First-principles data

Within optB88-vdW//r2SCAN+rVV10, MoO2Cl2 adsorbed on a full inhibitor layer of ethanol (bound by EtOH + OH* → C2H5O* + H2O; 5.4 per nm²) on amorphous Al₂O₃ with 7.2×10¹⁴ OH/cm² (1.11 nm² supercell) (remark: not checked against measurements; one patch of a glass that a learned potential made; the slab has a lower form) is found to have a molecular adsorption energy (negative if bound) of -0.91 eV. Within rev-vdW-DF2//r2SCAN+rVV10, bis(2,4-dimethylpentadienyl)ruthenium adsorbed on amorphous WO₃ with 4.1 OH/nm² (model of the native oxide on W) (1.46 nm² supercell) (remark: not checked against measurements; one patch of a glass that a learned potential made) is found to have a molecular adsorption energy (negative if bound) of -1.02 eV. Within optB88-vdW//r2SCAN+rVV10, Mo(CO)6 adsorbed on a full inhibitor layer of methanethiol (bound by MeSH → CH3S* + ½ H2; 7.8 per nm²), less one molecule per cell, on clean (110) facet of Mo (1.54 nm² supercell) (remark: not checked against measurements) is found to have a molecular adsorption energy (negative if bound) of -0.61 eV. Dicarbonyl(cyclopentadienyl)cobalt adsorbed on clean (110) facet of W (1.13 nm² supercell) was studied in rev-vdW-DF2//r2SCAN+rVV10 (remark: this method missed its lab check on desorption; the adsorbed molecule has a nearly broken bond), where its molecular adsorption energy (negative if bound) equals -4.52 eV. Within r2SCAN+rVV10, MoO2Cl2 adsorbed on clean (111) facet of Ir (1.02 nm² supercell) (remark: the adsorbed molecule has a nearly broken bond) is found to have a molecular adsorption energy (negative if bound) of -2.33 eV. Tricarbonyl(trimethylenemethane)ruthenium adsorbed on a full inhibitor layer of butylamine (bound by BuNH2 → C4H11N*; 1.7 per nm²) on amorphous Si3N4 with 4.3 NH2 and 4.3 NH per nm² (1.16 nm² cell) was studied in optB88-vdW//r2SCAN+rVV10 (remark: not checked against measurements; one patch of a glass that a learned potential made; the reference layer relaxed to a lower form; the slab has a lower form), where its molecular adsorption energy (negative if bound) equals -0.98 eV. Tricarbonyl(trimethylenemethane)ruthenium adsorbed on a full inhibitor layer of bis(dimethylamino)dimethylsilane (bound by SiMe2(NMe2)2 → SiC4H12N* + C2H6N*; 1.1 per nm²) on pristine TiN(100) (1.78 nm² supercell) was studied in rev-vdW-DF2//r2SCAN+rVV10 (remark: not checked against measurements; its electronic state is in doubt), where its molecular adsorption energy (negative if bound) equals -0.59 eV. Methoxo(methyl)bis(methylcyclopentadienyl)hafnium adsorbed on Cu₂O(100) with a bridging OH density of 5.6 nm⁻², as a model of the native oxide on Cu (1.43 nm² supercell) was studied in optB88-vdW//r2SCAN+rVV10 (remark: not checked against measurements), where its molecular adsorption energy (negative if bound) equals -1.24 eV. Within r2SCAN+rVV10, WCl5 adsorbed on a full inhibitor layer of acetic acid (bound by AcOH + OH* → C2H3O2* + H2O; 3.4 per nm²), less one molecule per cell, on amorphous SiO₂ with 4.1×10¹⁴ OH/cm² (1.45 nm² supercell) (remark: not checked against measurements; one patch of a glass that a learned potential made; the slab has a lower form) is found to have a molecular adsorption energy (negative if bound) of -1.29 eV. Tetrakis(dimethylamido)hafnium adsorbed on a full inhibitor layer of aniline (bound by aniline → C6H6N* + ½ H2; 4.3 per nm²) on pristine NiAl(110) (0.92 nm² supercell) was studied in rev-vdW-DF2//r2SCAN+rVV10 (remark: not checked against measurements), where its molecular adsorption energy (negative if bound) equals -0.68 eV. Within rev-vdW-DF2//r2SCAN+rVV10, (cyclopentadienyl)tris(dimethylamido)hafnium adsorbed on a full inhibitor layer of 1-hexyne (bound by BuCCH → C6H9* + ½ H2; 6.1 per nm²) on clean (111) facet of Cu (1.48 nm² supercell) (remark: not checked against measurements) is found to have a molecular adsorption energy (negative if bound) of -0.42 eV. Within r2SCAN+rVV10, (benzene)(1,3-cyclohexadiene)ruthenium adsorbed on a full inhibitor layer of bis(dimethylamino)dimethylsilane (bound by SiMe2(NMe2)2 → SiC6H17N2* + ½ H2; 1.9 per nm²), less one molecule per cell, on clean (0001) facet of Ru (1.57 nm² supercell) (remark: not checked against measurements) is found to have a molecular adsorption energy (negative if bound) of -2.06 eV.